Ru(EtCp)(dmpd) adsorbed on Ru(0001), dmpd: 2,4-dimethylpentadienyl / optB88-vdW//rev-vdW-DF2 (remark: the same calculation in rev-vdW-DF2 missed its lab check on binding energies; an adsorbed state has a lower form, perhaps behind a barrier) / Gibbs adsorption energy within the harmonic approximation at 200 °C and 10 Pa -0.23 eV / Gibbs adsorption energy within the harmonic approximation at 300 °C and 10 Pa 0.05 eV / Gibbs adsorption energy within the harmonic approximation at 400 °C and 10 Pa 0.31 eV
WI3 adsorbed on W(110) / RPBE//rev-vdW-DF2 (remark: the same calculation in rev-vdW-DF2 missed its lab check on binding energies; a bond is so stretched that an adsorbate may be little more than its pieces; some starts fell apart, so it may be short-lived) / Gibbs adsorption energy within the harmonic approximation at 200 °C and 10 Pa -4.06 eV / Gibbs adsorption energy within the harmonic approximation at 300 °C and 10 Pa -3.76 eV / Gibbs adsorption energy within the harmonic approximation at 400 °C and 10 Pa -3.46 eV
adsorbed SiH<sub>3</sub>Cl on Si–Ti-terminated C54-TiSi<sub>2</sub>(131) (lattice constants ordered a < b < c) / optB88-vdW//rev-vdW-DF2 (remark: the same calculation in rev-vdW-DF2 missed its lab check on binding energies; some starts fell apart, so it may be short-lived) / Gibbs adsorption energy within the harmonic approximation at 200 °C and 10 Pa -0.31 eV / Gibbs adsorption energy within the harmonic approximation at 300 °C and 10 Pa -0.07 eV / Gibbs adsorption energy within the harmonic approximation at 400 °C and 10 Pa 0.18 eV
Al(N(CH<sub>3</sub>)<sub>2</sub>)(CH<sub>3</sub>)<sub>2</sub> adspecies on the (111) surface of Al/Sc-terminated Al<sub>3</sub>Sc / optB88-vdW//rev-vdW-DF2 (remark: the same calculation in rev-vdW-DF2 missed its lab check on binding energies) / Gibbs adsorption energy within the harmonic approximation at 200 °C and 10 Pa -0.19 eV / Gibbs adsorption energy within the harmonic approximation at 300 °C and 10 Pa 0.12 eV / Gibbs adsorption energy within the harmonic approximation at 400 °C and 10 Pa 0.42 eV
CH<sub>3</sub>CN adsorbed on the (010) surface of NiSi with mixed Ni/Si termination (lattice parameters b < a < c) / rev-vdW-DF2 (remark: this method missed its lab check on binding energies) / Gibbs adsorption energy within the harmonic approximation at 200 °C and 10 Pa -0.47 eV / Gibbs adsorption energy within the harmonic approximation at 300 °C and 10 Pa -0.22 eV / Gibbs adsorption energy within the harmonic approximation at 400 °C and 10 Pa 0.03 eV
Rh(Me-amd)(CO)2 adsorbed on Al/Rh-terminated RhAl(110), Me-amd: N,N'-dimethylacetamidinate / RPBE//rev-vdW-DF2 (remark: the same calculation in rev-vdW-DF2 missed its lab check on binding energies) / Gibbs adsorption energy within the harmonic approximation at 200 °C and 10 Pa 0.59 eV / Gibbs adsorption energy within the harmonic approximation at 300 °C and 10 Pa 0.92 eV / Gibbs adsorption energy within the harmonic approximation at 400 °C and 10 Pa 1.24 eV
SiBr<sub>2</sub> on Mo(111) / r²SCAN+rVV10//rev-vdW-DF2 (remark: the same calculation in rev-vdW-DF2 missed its lab check on binding energies) / Gibbs adsorption energy within the harmonic approximation at 200 °C and 10 Pa -2.85 eV / Gibbs adsorption energy within the harmonic approximation at 300 °C and 10 Pa -2.59 eV / Gibbs adsorption energy within the harmonic approximation at 400 °C and 10 Pa -2.33 eV
Al(C2H5)2I adsorbed on Al-terminated Al3Ta(110) / optB88-vdW//rev-vdW-DF2 (remark: the same calculation in rev-vdW-DF2 missed its lab check on binding energies; some starts fell apart, so it may be short-lived) / Gibbs adsorption energy within the harmonic approximation at 200 °C and 10 Pa -0.33 eV / Gibbs adsorption energy within the harmonic approximation at 300 °C and 10 Pa -0.04 eV / Gibbs adsorption energy within the harmonic approximation at 400 °C and 10 Pa 0.25 eV
CH3OH adsorbed on Ir(111) / r²SCAN+rVV10//rev-vdW-DF2 (remark: the same calculation in rev-vdW-DF2 missed its lab check on binding energies) / Gibbs adsorption energy within the harmonic approximation at 200 °C and 10 Pa 0.32 eV / Gibbs adsorption energy within the harmonic approximation at 300 °C and 10 Pa 0.55 eV / Gibbs adsorption energy within the harmonic approximation at 400 °C and 10 Pa 0.79 eV
HI adsorbed on Al-terminated RuAl(100) / r²SCAN+rVV10//rev-vdW-DF2 (remark: the same calculation in rev-vdW-DF2 missed its lab check on binding energies) / Gibbs adsorption energy within the harmonic approximation at 200 °C and 10 Pa 0.70 eV / Gibbs adsorption energy within the harmonic approximation at 300 °C and 10 Pa 0.91 eV / Gibbs adsorption energy within the harmonic approximation at 400 °C and 10 Pa 1.12 eV
SiCl<sub>2</sub>I<sub>2</sub> on (110)-oriented tetragonal MoSi<sub>2</sub> with a mixed Mo/Si terminating layer / RPBE//rev-vdW-DF2 (remark: the same calculation in rev-vdW-DF2 missed its lab check on binding energies) / Gibbs adsorption energy within the harmonic approximation at 200 °C and 10 Pa 0.20 eV / Gibbs adsorption energy within the harmonic approximation at 300 °C and 10 Pa 0.47 eV / Gibbs adsorption energy within the harmonic approximation at 400 °C and 10 Pa 0.73 eV
adsorbed Si<sub>2</sub>Cl<sub>6</sub> on Si-terminated TaSi<sub>2</sub>(10-12) / r²SCAN+rVV10//rev-vdW-DF2 (remark: the same calculation in rev-vdW-DF2 missed its lab check on binding energies) / Gibbs adsorption energy within the harmonic approximation at 200 °C and 10 Pa 0.77 eV / Gibbs adsorption energy within the harmonic approximation at 300 °C and 10 Pa 1.03 eV / Gibbs adsorption energy within the harmonic approximation at 400 °C and 10 Pa 1.29 eV
CHCOH on Rh(211) / rev-vdW-DF2 (remark: this method missed its lab check on binding energies) / Gibbs adsorption energy within the harmonic approximation at 200 °C and 10 Pa -2.41 eV / Gibbs adsorption energy within the harmonic approximation at 300 °C and 10 Pa -2.13 eV / Gibbs adsorption energy within the harmonic approximation at 400 °C and 10 Pa -1.85 eV
Al(CH3CH(CH2)CH3)Br2 adsorbed on Al-terminated Al3Ti(110) / RPBE//rev-vdW-DF2 (remark: the same calculation in rev-vdW-DF2 missed its lab check on binding energies) / Gibbs adsorption energy within the harmonic approximation at 200 °C and 10 Pa 0.61 eV / Gibbs adsorption energy within the harmonic approximation at 300 °C and 10 Pa 0.89 eV / Gibbs adsorption energy within the harmonic approximation at 400 °C and 10 Pa 1.17 eV
adsorbed CH<sub>3</sub>CH(CH<sub>3</sub>)NC(CH<sub>3</sub>)NC(CH<sub>3</sub>)CH<sub>3</sub> on Co/Si-terminated CoSi(100) / r²SCAN+rVV10//rev-vdW-DF2 (remark: the same calculation in rev-vdW-DF2 missed its lab check on binding energies; the slab's lower magnetic state isn't used) / Gibbs adsorption energy within the harmonic approximation at 200 °C and 10 Pa -1.33 eV / Gibbs adsorption energy within the harmonic approximation at 300 °C and 10 Pa -0.99 eV / Gibbs adsorption energy within the harmonic approximation at 400 °C and 10 Pa -0.64 eV
atomic Cl adsorbate/CoSi<sub>2</sub>(110) (mixed Co/Si termination) / rev-vdW-DF2 (remark: this method missed its lab check on binding energies) / Gibbs adsorption energy within the harmonic approximation at 200 °C and 10 Pa -2.38 eV / Gibbs adsorption energy within the harmonic approximation at 300 °C and 10 Pa -2.17 eV / Gibbs adsorption energy within the harmonic approximation at 400 °C and 10 Pa -1.97 eV
cod adsorbed on Cu(111), cod: 1,5-cyclooctadiene / r²SCAN+rVV10//rev-vdW-DF2 (remark: the same calculation in rev-vdW-DF2 missed its lab check on binding energies) / Gibbs adsorption energy within the harmonic approximation at 200 °C and 10 Pa 0.27 eV / Gibbs adsorption energy within the harmonic approximation at 300 °C and 10 Pa 0.52 eV / Gibbs adsorption energy within the harmonic approximation at 400 °C and 10 Pa 0.76 eV